Simulation summary

crystal; symmetry; case; method; remark; result; observed
monoclinic Au5Cr; No. 12; -; mTASK; -; magnetic moment 0.00 Bohr magnetons per atom; -
wurtz-stannite CdCu2SiS4; -; -0.75% biaxial strain in the (010) plane; HSE; -; "calculated Eg (direct) 2.424 eV; E(ε) − E(0) 0.802 meV atom⁻¹; average in-plane stress (tensile positive) -1.005 GPa"; unstrained CdCu2SiS4 (orthorhombic, Pmn21): band gap = 2.45 eV
orthorhombic Fe4Au2Pt; No. 65; -; EAM (force field); without LO-TO splitting; maximum zone-center phonon frequency (no LO-TO splitting) 282 cm^-1; -
orthorhombic Ga2CoGd; No. 65; -; GGA-PBEsol; -; "DOS within ~0.2 eV of EF 0.765 states/eV per atom; spin polarization around the Fermi energy 2.19 %; maximum local spin moment 6.811 μ_B"; -
trigonal TaSi3CGe3; No. 156; -; SCAN+rVV10; -; ΔEf 0.21 eV atom⁻¹; -
RbPH; P1; -; AM05; -; conduction-band effective mass 0.54 m_0; -
ZrPt4S7Se3; P3m1; +1.6% biaxial strain in the (0001) plane, other dimensions held; MS-B86bl; doubtful: the gap is so narrow that the bands may be crossed or inverted; calculated Eg (direct) 0.852 eV; -
monoclinic Bi2InAu2; No. 11; -; SevenNet-0 (machine-learned potential); doubtful: it relaxed to a cell whose proportions differ from the given one's by over 8%; ΔEf -0.09 eV atom⁻¹; -